Formula, Symmetry, System, Method, Remark, Result
In2O3 (Ia-3) with B on 6.25% of the In sites (1.9×10²¹ cm⁻³), -, "periodic array of neutral dopants, site beside 6 O, at the undoped r2SCAN lattice, site symmetry 1, no spin-orbit coupling", HSE06 on r2SCAN geometries, not checked against measurements, calculated host bandgap before doping 2.587 eV
amorphous oxide with a metal composition of In:Ga:Zn = 3:2:1, -, "O atom (neighbours Ga at 1.83 Å (which has 3 O), Ga at 1.88 Å (4 O), Zn at 2.01 Å (4 O); 1.74 Å from the defect) at an O vacancy (charge 0; the missing O was bonded to 1 In, 1 Ga and 1 Zn; nearest metals Zn at 2.1 Å, In at 2.3 Å, Ga at 2.5 Å, Ga at 2.6 Å and Zn at 3.2 Å), broadened by 1 eV, energy scale aligned to the experimental peak of ZnO", LAK with a full core hole on r2SCAN geometries, such values missed their lab check; a learned potential made the glass, "oxygen K-edge photoabsorption onset (defined by σ reaching 0.25 Mb) 531.89 eV; centre of gravity of the oxygen K-edge X-ray absorption spectrum over 528–548 eV 539.19 eV; X-ray absorption peak energy Ep (O K edge, 1st of 4 peaks) 534.8 eV; O K-edge NEXAFS peak energy (2nd peak out of 4) 536.9 eV; energy of the 3rd of 4 absorption maxima at the oxygen K edge 540.7 eV; energy position of peak 4 of 4 in the O K-edge X-ray absorption near-edge structure 544.0 eV"
In segregant at the Ti-terminated Mo(110)/TiN(111) coincidence interface, -, "substitutional at the Mo site under greatest compression, 0.98 nm² per solute, 14:13 supercell matching, rotation 0.8°, in-plane strain in TiN of 0.2% and -2.7%", r²SCAN, "not checked against measurements; an idealized interface, with no sites tried inside the TiN", "solute binding energy relative to a substitutional site in bulk Mo, negative if bound 0.20 eV"
gas-phase dissociation TiCl3(dmae)⁻ → TiCl2(dmae) + Cl⁻, -, dmae: 2-dimethylaminoethoxo, ωB97M-V//ωB97X-D3(BJ), not checked against measurements, E_diss at 0 K 2.07 eV
"missing oxygen atom in amorphous In-W-Zn oxide with In, W and Zn in the atomic ratio 3:1:2", -, avg. over sites, HSE06 (relaxed in HSE06) + transition-state theory with r2SCAN prefactors, a learned potential made the glass; not checked against measurements, "log10 of the vacancy jump rate in Hz at 100 °C, lowest-barrier jump, charge state +2 4.8; log10 of the vacancy jump rate in Hz at 250 °C, lowest-barrier jump, charge state +2 7.2; log10 of the vacancy jump rate in Hz at 400 °C, lowest-barrier jump, charge state +2 8.5"
Al, Fm-3m, "randomly placed Mo atoms on Al sites, 2.9 per 100 lattice sites, atoms at rest, averaged over directions", r2SCAN + Kubo-Greenwood on PBEsol geometries, -, electrical resistivity in the T → 0 limit 21.6 μΩ cm; residual resistivity per unit defect concentration 7.5 μΩ cm per % of sites
bare (110) surface of rutile TiO2, -, "Cl atom (in Cl3Si; bonded to Si, and to Ti of the surface; Cl-Si 2.18 Å, Cl-surface Ti 2.66 Å) of the adsorbed product of the step Si2Cl6 → SiCl3* + SiCl3* (SiCl3 = trichlorosilyl), adsorbed at an areal density of 0.87/nm²", r2SCAN+rVV10, the product may have lower forms, height h above the top non-H atom of the adsorbate-free slab 1.3 Å
"attack of aqueous F⁻, accompanied by NH4⁺, on SiCN (modeled by the Si(CH3)3-NHSiH3 cluster) with rupture of the Si–N bond", -, "3 extra explicit H2O, [preassociated etchant] = 1 M, associative mechanism", r2SCAN-D4/SMD//B3LYP-D4, this method missed its lab check; the change with temperature is unreliable; ωB97M-V's Si-N barriers are far below those from measured etch rates, base-10 logarithm of the per-bond Eyring rate in s⁻¹ at 80 °C and a pre-associated etchant concentration of 1 mol L⁻¹ 0.5
phosphosilicate glass (PSG) with P:Si = 1:8 (Si32P4O74 model), -, "reaction P=O + HCl → P(Cl)-OH of one molecule with one P=O bond, at one 1.45 Å bond picked as typical, with the attacked P bonded to O at 1.45, O at 1.57, O at 1.58 and O at 1.58 Å, and the double bond's O to 1 P, at the transition state", r2SCAN+rVV10, the glass is a bond-switching model, imaginary frequency (rest of the glass fixed) 118 cm⁻¹; distance from the attacked P to the double bond's O 1.56 Å; P(attacked)–Cl(molecule) distance 2.54 Å; distance between the attacking molecule's chlorine and the transferring hydrogen 1.97 Å; double-bond O···transferred H distance 0.98 Å
amorphous Ga-Zn oxide (Ga:Zn = 1:1), -, "Ga atom (with a share of the trapped electrons; neighbours O at 1.86, 1.91 and 1.91 Å; nearest metal Zn at 2.57 Å; 1.55 Å from the defect) at an O vacancy (charge 0; the missing O was bonded to 1 Ga and 2 Zn; nearest metals Ga at 1.5 Å, Zn at 1.6 Å, Zn at 1.7 Å, Zn at 3.5 Å and Zn at 3.6 Å)", r²SCAN, such values missed their lab check; a learned potential made the glass, C_Q(⁷¹Ga) -21.4 MHz; quadrupole asymmetry parameter η 0.49
vapor-phase oxidative addition (OA) step Co(CH2CHCH2)(CO)2 + CH3CH2I → Co(CH2CHCH2)(C2H5)I(CO)2, -, -, ωB97X-D3(BJ), -, entropy change from separated reactants to the transition state on the singlet potential energy surface at 298 K and 1 bar -184.9 J/(mol K); ZPVE term in the enthalpy barrier for the singlet channel with respect to infinitely separated reactants 2.1 kJ mol⁻¹
H at an interstitial site in amorphous Sn-Zn oxide (Sn:Zn = 1:1 at. ratio), -, -, DD-PBE0, a learned potential made the glass; not checked against measurements, "σ[ε(+1/-1)] across samples (lowest-energy site for each q, only the hydride for q = -1) 0.08 eV"